First-principles data

According to HSE06 hybrid DFT, Zn and Hf co-doped wurtzite GaN (8.33% and 8.33% of cation sites, respectively) (cell and ions relaxed to zero stress, one Ga40Zn4Hf4N48 SQS cell, single ferroelectric domain) (remark: the same calculation in r2SCAN+rVV10 missed its lab check) has a piezoelectric constant d33 of 5.0 pm/V, a piezoelectric constant d31 of -2.2 pm/V, a piezoelectric constant d15 of -3.0 pm/V and a piezoelectric constant d33,f of a clamped film (along c) of 3.57 pm/V.
According to HSE06 hybrid DFT, ZrO2:Pr (Pca2₁, 6.25% cation-site substitution, 1.56% of O sites vacant for charge balance) (0 GPa, Zr30Pr2O63 quasirandom supercell, single configuration, single domain, 1-axis on the long axis, 3-axis on the polarization vector as defined from cubic fluorite) (remark: not checked against measurements) has a piezoelectric constant d33 of -1.8 pm/V, a piezoelectric constant d31 of -4.4 pm/V, a piezoelectric constant d32 of -2.8 pm/V, a piezoelectric constant d15 of -5.4 pm/V, a piezoelectric constant d24 of 7.2 pm/V and a piezoelectric constant d33,f of a clamped film (along c) of -3.90 pm/V.
According to HSE06 hybrid DFT, Ca-doped, O-deficient Pca2_1 ZrO2 with Ca on 3.12% of cation sites and O vacancies on 1.56% (charge-compensating) plus 1.56% (uncompensated) of the O sites (0 GPa, Zr31CaO62 quasirandom supercell, single configuration, single domain, 1-axis on the long axis, 3-axis on the polarization vector as defined from cubic fluorite) (remark: not checked against measurements) has a piezoelectric constant d33 of -1.7 pm/V, a piezoelectric constant d31 of -2.6 pm/V, a piezoelectric constant d32 of -2.6 pm/V, a piezoelectric constant d15 of -2.9 pm/V, a piezoelectric constant d24 of 7.9 pm/V and a piezoelectric constant d33,f of a clamped film (along c) of -3.25 pm/V.
According to r2SCAN meta-GGA, wurtzite Al0.67Sc0.33N doped with Si (12.5% of cation sites), charge-compensated by cation vacancies (4.17% of cation sites) (cell and ions relaxed to zero stress, one Al24Sc16Si6N48 SQS cell, single ferroelectric domain) (remark: the same calculation in r2SCAN+rVV10 missed its lab check) has a piezoelectric constant d33 of 14.4 pm/V, a piezoelectric constant d31 of -5.1 pm/V, a piezoelectric constant d15 of -2.8 pm/V and a piezoelectric constant d33,f of a clamped film (along c) of 9.29 pm/V.